Computed values

Calculations on Nb4FeNi (P4/mcc) with r2SCAN + spin-orbit coupling yield an orbital moments (spins along a, Fe) of 0.039 μB.